DFT results

amorphous Al0.8Y0.2O1.5 on GaN by dielectric-dependent PBE0 (remark: a learned potential made the glass) → theoretical insulator band gap 6.89 eV
InSb(110)/Si(110) stack by r2SCAN+rVV10 → W_sep 1.65 J m⁻², minimum interfacial distance 2.53 Å, interface dipole Δ -0.720 eV
P-6m2 NbN(10-10) on I4/mmm Ba3In2O6(001) by r2SCAN+rVV10 with HSE06 band edges (remark: this method failed a lab check: a barrier's change between two metals on one substrate) → φ_Bn -0.351 eV, φ_Bp 2.47 eV
Fm-3m ZrN(100) on Pmn21 Te2SO7(010) by r2SCAN+rVV10 → minimum interfacial distance 2.14 Å, interface dipole Δ -4.10 eV
Pm-3m YB6(110) on P-4m2 InGaAs2(112) [zincblende (110)] by r2SCAN+rVV10 → minimum interfacial distance 2.32 Å, interface dipole Δ -1.19 eV
SrMg2As2(10-11)/BaS3(100) stack by r2SCAN+rVV10 → W_sep 0.522 J m⁻², minimum interfacial distance 2.50 Å, interface dipole Δ -0.215 eV
Fm-3m CeO2(111) on P63mc ZnO(0001)A by r2SCAN+rVV10 with HSE06 band edges → VBO (CeO2 relative to ZnO) -0.376 eV, CBO (CeO2 relative to ZnO) 0.579 eV
NbC on top of Ga2AsSb(001) by r2SCAN with HSE06 band edges (remark: this method failed a lab check: a barrier's change between two contacts on one III–V crystal; this method failed a lab check: a barrier's change between two nitrides or other such compounds on Si or Ge) → φ_Bn 0.138 eV, φ_Bp 0.274 eV
bilayer with HfNBr on top of WSi2N4 by r2SCAN+rVV10 → interlayer adhesion energy 18.4 meV Å⁻², interlayer distance 3.37 Å, interface dipole Δ 0.0186 eV
Im-3m Li(100) on P4/mbm YB4(001) by r2SCAN+rVV10 → W_sep 3.06 J m⁻², minimum interfacial distance 2.19 Å, work function difference (Li minus YB4) -1.65 eV
InF3(01-12) on SnSb2Te4(0001) by r2SCAN+rVV10 with HSE06 band edges → VBO (InF3 relative to SnSb2Te4) -6.20 eV, CBO (InF3 relative to SnSb2Te4) 0.0170 eV
CoSn2(110)/c-BN(110) stack by r2SCAN+rVV10 → minimum interfacial distance 2.30 Å, interface dipole Δ -0.0229 eV
Sc2C(0001)/BAs(110) stack, coincidence cell 3 by r2SCAN+rVV10 → minimum interfacial distance 2.35 Å, interface dipole Δ -1.17 eV
NiGe(101)/GdTaO4(010) stack by r2SCAN+rVV10 → minimum interfacial distance 1.98 Å, interface dipole Δ 0.773 eV
Au(100) deposited on MgB7(010), coincidence cell 4 by r2SCAN+rVV10 with HSE06 band edges (remark: this method failed a lab check: a barrier's change between two metals on one substrate) → φ_Bn 1.32 eV, φ_Bp 0.835 eV
Cmcm TaB(010) on Cmc21 ZrGeTe4(010) by r2SCAN+rVV10 with HSE06 band edges (remark: this method failed a lab check: a barrier's change between two metals on one substrate) → φ_Bn 0.243 eV, φ_Bp 0.396 eV
Al(100)/Zr5Al3C(10-10) stack by r2SCAN+rVV10 → W_sep 3.13 J m⁻², minimum interfacial distance 2.60 Å, work function difference (Al minus Zr5Al3C) -0.349 eV
InN(0001)A on cubic HfO2(111) by r2SCAN+rVV10 with HSE06 band edges → VBO (InN relative to HfO2) 2.66 eV, CBO (InN relative to HfO2) -2.09 eV
film of Cu(001) on Al2O3(01−12) (corundum type) by r2SCAN+rVV10 with HSE06 band edges → φ_Bn 4.06 eV [experimental value: Cu on Al2O3 (amorphous): Schottky barrier for electrons 3.6 eV (ALD film on (100) Si, not crystallized, internal photoemission)]
Fm-3m LiCl(100) on Fm-3m NaCl(100) by r2SCAN+rVV10 with HSE06 band edges → VBO (LiCl relative to NaCl) -0.199 eV, CBO (LiCl relative to NaCl) 1.01 eV
tetragonal HfO2(100) on SrF2(111), coincidence cell 2 by r2SCAN+rVV10 with HSE06 band edges → VBO (HfO2 relative to SrF2) 2.78 eV, CBO (HfO2 relative to SrF2) 0.0135 eV
SrMg2N2(0001)/BP(110) stack by r2SCAN+rVV10 → W_sep 0.745 J m⁻², minimum interfacial distance 2.59 Å, interface dipole Δ -1.31 eV
MgB2O4 [Pbcn] by r²SCAN → cell volume per atom 9.7 A^3/atom
In0.0625Ga0.9375As0.125P0.875–In0.375Al0.125Ga0.5As heterointerface, pseudomorphic on GaAs(001) by HSE06+SOC → CBO (In0.375Al0.125Ga0.5As relative to In0.0625Ga0.9375As0.125P0.875) -0.290 eV, VBO (In0.0625Ga0.9375As0.125P0.875 relative to In0.375Al0.125Ga0.5As) -0.345 eV, theoretical E_g(In0.0625Ga0.9375As0.125P0.875) 1.70 eV, theoretical E_g(In0.375Al0.125Ga0.5As) 1.07 eV
Ru on top of Cd2SeTe(001) by r2SCAN with HSE06 band edges (remark: this method failed a lab check: a barrier's change between two contacts on one III–V crystal; this method failed a lab check: a barrier's change between two nitrides or other such compounds on Si or Ge) → φ_Bn 0.232 eV, φ_Bp 0.865 eV
Al(111)/BiTaO4(010) stack by r2SCAN+rVV10 (remark: this method failed a lab check: work of separation) → W_sep 0.829 J m⁻²
Hf2Si(101) deposited on WSe2(0001) by r2SCAN+rVV10 with HSE06 band edges (remark: this method failed a lab check: a barrier's change between two metals on one substrate) → φ_Bn 0.508 eV, φ_Bp 0.908 eV
F-43m InSb(110) on Fdd2 Ag2O3(110) by r2SCAN+rVV10 with HSE06 band edges → VBO (InSb relative to Ag2O3) 1.56 eV
bilayer with WTeS on top of HfSe2 by r2SCAN+rVV10 with HSE06 band edges (remark: this method failed a lab check: barrier for holes) → VBO (HfSe2 relative to WTeS) 0.153 eV
Im-3m Cr(110) on Fm-3m ZrO2(110) by r2SCAN+rVV10 (remark: this method failed a lab check: work of separation) → W_sep 2.22 J m⁻²
bilayer with Mo0.75W0.25S2 on top of HfS2 by r2SCAN+rVV10 with HSE06 band edges → CBO (Mo0.75W0.25S2 relative to HfS2) 0.759 eV
InGaP (In fraction 0.1875)–AlGaAs (Al fraction 0.75) heterointerface, pseudomorphic on AlP0.8125Sb0.1875(110) by HSE06+SOC → CBO (Al0.75Ga0.25As relative to In0.1875Ga0.8125P) -0.191 eV, VBO (In0.1875Ga0.8125P relative to Al0.75Ga0.25As) -0.0846 eV, theoretical E_g(In0.1875Ga0.8125P) 2.10 eV, theoretical E_g(Al0.75Ga0.25As) 1.82 eV